* amorphous Ta2O5 with 4.7 OH/nm², tetrakis(tert-butoxo)hafnium adsorbed, surface cell area 1.27 nm², p = 10 Pa: transition-state theory on optB88-vdW//r2SCAN+rVV10 (remark: not checked against measurements; crowded by its periodic images; one patch of a glass that a learned potential made; the slab has a lower form) log10 of the equilibrium fractional coverage by the intact molecule at 250 °C, ignoring reactions 0.0
* Si(100)-(2×1), with one Cl on each dimer atom, Ga atom (in C4H10Ga; bonded to 2 C, and to Cl of the surface) of reacted GaEt3 (split into C4H10ClGa (with Cl from the slab, with no bond to the surface) and C2H5 (on Si)), coverage 0.85 per nm²: r2SCAN on r2SCAN+rVV10 geometries (remark: other products may be lower) Bader charge on Ga in the ground state 1.29 e, QTAIM charge of Ga in the presence of the core hole, including the hole's charge 1.55 e, Bader electrons gained by the adsorbate upon core-hole creation (overestimates the charge transfer) 0.28
* one Na atom on suspended single-layer 1H-WS2 with one O substituting for S on the upper side: RPBE on r2SCAN+rVV10 geometries (remark: the same calculation in r2SCAN+rVV10 missed its lab check) maximum binding energy over all sites, relative to the free atom (positive = bound) 0.72 eV, transition-state energy for penetration relative to the free atom 7.81 eV, energy change from an adatom on the pristine sheet to the most stable site -0.31 eV, saddle-point energy for permeation through the sheet, relative to an adatom on the pristine sheet 8.22 eV
* Si–N bond cleavage in Si(NH2)3-N(CH3)SiH3 (a cluster model of SiCN) by H3PO4 in aqueous solution, explicit solvation by 3 further H2O, 1 mol dm⁻³ etchant, by an associative mechanism: r2SCAN-D4/SMD//B3LYP-D4 (remark: this method missed its lab check) ΔG_RC relative to isolated reactants (T = 25 °C) -23.6 kJ/mol, relative Gibbs energy of TS1 (Si-O bond forming and H transfer, 25 °C, separated reactants taken as zero) 3.4 kJ/mol, relative Gibbs energy of intermediate 1 (adduct, 25 °C, separated reactants = 0) -75.3 kJ/mol, Gibbs free energy of TS2 (2 H transfers) relative to the separated reactants at 25 °C -40.2 kJ/mol, relative Gibbs energy of the adduct INT2 (25 °C, separated reactants as zero) -46.2 kJ/mol, Gibbs free energy change at 25 °C from the separated reactants to the third transition state (2 H transfers) -46.3 kJ/mol
* (CH3)3SiCl adsorbed on the clean InP(110) surface, coverage 0.68 × 10¹⁴ cm⁻², molecular state: r2SCAN+rVV10 minimum Cl-In distance between adsorbate Cl and surface In 2.82 Å, largest change in Si-Cl bond length on adsorption 0.049 Å
* gas-phase reaction SiH2Br2 → SiH2Br + Br: a collision-limit estimate on CCSD(T)//PBE0-D3(BJ) with Lindemann falloff (remark: not checked against measurements) log10 of the upper-bound first-order rate constant (s⁻¹) at 300 °C under 100 Pa of N2 -20.0
* CH2CHCHCH2/Mo(110) adsorption system: r2SCAN+rVV10//rev-vdW-DF2 (remark: the same calculation in rev-vdW-DF2 missed its lab check on binding energies) harmonic Gibbs free energy of adsorption at 10 Pa and 200 °C -1.98 eV, harmonic Gibbs free energy of adsorption at 10 Pa and 300 °C -1.68 eV, harmonic Gibbs free energy of adsorption at 10 Pa and 400 °C -1.39 eV
* amorphous In-Ga-Zn oxide (In:Ga:Zn = 1:3:2), O atom (bonded to 2 In and 1 Zn; 2.74 Å from the defect) at an O vacancy (charge 0; the missing O was bonded to 1 In, 1 Ga and 1 Zn; nearest metals Zn at 1.7 Å, In at 2.0 Å, Ga at 2.6 Å, Zn at 3.2 Å and Ga at 3.6 Å): r²SCAN (remark: such values missed their lab check; a learned potential made the glass) ¹⁷O quadrupolar coupling constant C_Q 4.03 MHz, η (EFG) 0.48
* CH2CN(ads) → CHCN(ads) + H(ads) on the Co(0001) surface: optB88-vdW//rev-vdW-DF2 (remark: the same calculation in rev-vdW-DF2 missed its lab check) transition-state energy relative to the adsorbed reactant 0.90 eV
* Ge-H bond oxidation by H2O2 in water (SiGe cluster model GeH(SiH3)(OH)-H), one-step oxidation, [etchant] = 1 M, 3 extra explicit H2O: r2SCAN-D4/SMD//B3LYP-D4 (remark: this method missed its lab check; B3LYP-D4 and ωB97M-V disagree, so the saddle may be misplaced; ωB97M-V's barriers for Ge and SiGe are far above those from measured etch rates) overall free-energy barrier ΔG‡ (25 °C, largest climb from the reactants or any earlier minimum) 82.9 kJ/mol, log₁₀(k_TST/s⁻¹) per bond (25 °C, [etchant] = 1 M) -1.7
* a-Si3N4 slab terminated by NH2 (4.3 nm⁻²) and NH (4.3 nm⁻²), reaction N-H* + RuCpEt(CO)2 → N-RuEt(CO)2* + CpH (RuCpEt(CO)2 = dicarbonyl(cyclopentadienyl)(ethyl)ruthenium), slab cell with a surface area of 1.16 nm²: r2SCAN+rVV10 (remark: this method missed its lab check on barriers; a higher saddle may lie on the way; its edge-sharing tetrahedra may be unusually reactive; one patch of a glass that a learned potential made; the slab has a lower form) activation barrier from the adsorbed state 1.68 eV, apparent activation energy relative to the separated reactants 0.87 eV
* alpha-AlF3 (R-3c), interstitial Ru: HSE06 (remark: a lower state may be missing; less sure for a partly filled d or f shell; the host's gap may be too narrow; this method missed its lab check) charge-state transition level (2−/1−) referenced to the VBM 9.84 eV, charge-state transition level (2−/1−) under the CBM 0.69 eV
* melt-quenched amorphous InGaZnO4 (quench rate 3 K/ps), O atom (bonded to 4 In and 1 Zn; 2.56 Å from the defect) at an O vacancy holding one H (charge +1; as H on metal; the missing O was bonded to 2 In and 1 Ga; nearest metals Ga at 1.8 Å, In at 2.0 Å, In at 2.4 Å, Zn at 3.2 Å and Zn at 3.3 Å): LAK on r2SCAN geometries (remark: such values missed their lab check; a learned potential made the glass) ¹⁷O quadrupolar coupling constant C_Q -1.02 MHz
* gas-phase reaction BH2(OtBu) → BH2(OH) + Me2C=CH2: ωB97M(2)//PBE0-D3(BJ) (remark: not checked against measurements) ΔH_298K for the reaction 66.7 kJ/mol
* magnesium–tin neutral-atom pair in isolation, screened-to-unscreened ratio of the internuclear potential, for the lowest state found: scalar-relativistic r2SCAN (remark: not checked against measurements) screening function at r = 0.2 Å 0.248, screening function at r = 0.25 Å 0.191, screening function at r = 0.3 Å 0.152, screening function at r = 0.35 Å 0.123, screening function at r = 0.4 Å 0.100, screening function at r = 0.45 Å 0.0811
* monoclinic HfO2(010) sandwiched between W(110) electrodes with 5.6 additional O atoms/nm², W atom (bonded to 1 O at 2.12 Å and 8 W at 2.57 to 3.19 Å; in the electrode's outer plane) in a stack: LAK ΔSCF on r2SCAN geometries (remark: atoms' shifts narrowly missed their lab check; one small model of the interface) XPS binding energy of W 4f7/2 with respect to the Fermi level, calibrated to a single experimental line 30.91 eV, ΔBE (W 4f, vs. electrode-interior mean) -0.25 eV
* Cu (Fm-3m), C-S pair (interstitial C and S on Cu's site), 108-site supercell: PBEsol on rescaled r2SCAN geometries (remark: not checked against measurements; only an order of magnitude, with no vibrational entropy) base-10 logarithm of the mass-action constant for pair formation at 100 °C (dilute solution, concentrations per host atom) 1.9, base-10 logarithm of the mass-action constant for pair formation at 400 °C (dilute solution, concentrations per host atom) 1.5
* Rh (metallic rhodium) (No. 225), interstitial Cl at the 1/2⟨110⟩ 60° dislocation, Burgers vector b = 1/2⟨110⟩, ξ = ⟨110⟩, glide on (111), linear defect density of 1 per 8.0 Å: r2SCAN on PBEsol geometries (remark: this method missed its lab check in other metals) segregation energy to the dislocation, sign chosen so that positive means attraction 2.95 eV
* the gas-phase dissociation AlMe(OtBu) → AlMe + OtBu: CCSD(T)//ωB97X-D3(BJ) (remark: not checked against measurements) dissociation energy at 0 K 3.47 eV
* amorphous Ga2O3, Ga atom (bonded to 5 O at 1.88 to 2.17 Å), no defects, quench #3: HSE06 on r2SCAN geometries (remark: such values missed their lab check; a learned potential made the glass) ⁷¹Ga C_Q 14.1 MHz
* bare (0001) face of ruthenium, reaction [C4H9S]* + Hf(NO3)4 → NO3* + [C4H9S]Hf(NO3)3 at a full inhibitor layer of butanethiol (bound by BuSH → C4H9S* + ½ H2; 5.7 per nm²), less one molecule per cell,, surface cell area 1.57 nm², p = 10 Pa: transition-state theory on r2SCAN+rVV10 (remark: not checked against measurements; from a constrained structure, not a true saddle; the adsorbed precursor is ionized, so this holds only at about one per cell; the top may be a constrained point on the way into the layer; with estimated vibrations) log10 of the frequency factor for reaction of the adsorbed molecule in s⁻¹ at 250 °C 12.1, log10 of the rate constant from the adsorbed state in s⁻¹ at 250 °C 2.8
* C11b MoSi2 with Sb substituted on Si sites at the (114)[1-10] symmetric tilt grain boundary, one impurity atom per 0.81 nm²: RPBE (remark: not checked against measurements) min E_seg vs. substitutional solute in bulk MoSi2 (E_seg < 0: segregation favored) -1.04 eV
* gas-phase dissociation Fe(dmbd)(CO)2⁺ → Fe(CO)2⁺ + dmbd, dmbd: 2,3-dimethylbutadiene: ωB97M-V//ωB97X-D3(BJ) (remark: not checked against measurements; a ground state's spin is unsure) reaction energy for dissociation at 0 K 1.80 eV
* amorphous Al2O3 with 7.2 OH/nm², tricarbonyl(trimethylenemethane)ruthenium adsorbed on a full inhibitor layer of butylphosphonic acid (bound by BuPO3H2 + OH* → PC4H10O3* + H2O; 5.4 per nm²), surface cell area 1.11 nm², p = 10 Pa: transition-state theory on rev-vdW-DF2//r2SCAN+rVV10 (remark: not checked against measurements; one patch of a glass that a learned potential made; the reference layer relaxed to a lower form; the slab has a lower form; with estimated vibrations) log10 of the equilibrium fractional coverage by the intact molecule at 250 °C, ignoring reactions -9.7
* amorphous In-Ga-Zn oxide (In:Ga:Zn = 1:1:2), Ga atom (bonded to 4 O; 2.98 Å from the defect) at an O vacancy (charge +2; the missing O was bonded to 1 Ga and 2 Zn; nearest metals Zn at 2.4 Å, Zn at 2.5 Å, Ga at 3.0 Å, Zn at 3.6 Å and Zn at 3.6 Å): HSE06 on r2SCAN geometries (remark: such values missed their lab check; a learned potential made the glass) ⁷¹Ga C_Q 21.9 MHz
* WF + Cl⁺ + 2e⁻ channel in the electron ionization of gas-phase WFCl: B2GP-PLYP-D3(BJ)//ωB97X-D3(BJ) (remark: not checked against measurements; includes a large, rough spin-orbit shift; a ground state's spin is unsure) thermodynamic threshold energy at 0 K 17.89 eV
* trigonal tellurium (No. 152), chromium interstitial defect: HSE06 Cr–Te nearest-neighbour bond length for charge +2 2.73 Å, Cr–Te nearest-neighbour bond length for charge +1 2.78 Å, Cr–Te nearest-neighbour bond length for charge 0 2.63 Å
* reactant complex of the gas-phase oxidative addition Rh(EtCp)(CO) + NH3 → RhH(EtCp)(NH2)(CO), calculated as a singlet: PBE0-D3(BJ)//ωB97X-D3(BJ) (remark: not checked against measurements) relative enthalpy at 298 K (vs. separated reactants) -124.9 kJ/mol
* gas-phase reaction [Ta(OMe)5]2 → 2 Ta(OMe)5: a collision-limit estimate on ωB97M-V//PBE0-D3(BJ) (remark: not checked against measurements) log10 k_∞ (s⁻¹), upper bound, 200 °C 4.0, log10 k_∞ (s⁻¹), upper bound, 300 °C 7.0, log10 k_∞ (s⁻¹), upper bound, 400 °C 9.1
* amorphous phase of In-Ga-Zn-O with 2:1:1 cation stoichiometry, O atom (bonded to 1 In, 2 Ga and 1 Zn; 3.52 Å from the defect) at interstitial H (charge +1; as a hydroxyl; nearest metals Zn at 2.5 Å, Ga at 2.5 Å, In at 2.6 Å, Ga at 2.7 Å and In at 2.8 Å): LAK on r2SCAN geometries (remark: such values missed their lab check; a learned potential made the glass) ¹⁷O quadrupolar coupling constant C_Q -3.67 MHz
* short-circuited W(110)/wurtzite GaN(0001)/W(110) capacitor, 8 cation planes thick, bcc W strained to fit the film, single domain: RPBE on r2SCAN+rVV10 geometries (remark: not checked against measurements; an interface reacted; a band edge is near the Fermi level in r2SCAN+rVV10, so carriers may spill into the film) out-of-plane electric field E_z inside the film (negative if antiparallel to P) 5.5 MV/cm
* the gas-phase dissociation SiH2ClBr⁻ → SiH2Cl + Br⁻: ωB97M-V//ωB97X-D3(BJ) (remark: not checked against measurements) reaction energy for dissociation at 0 K 1.20 eV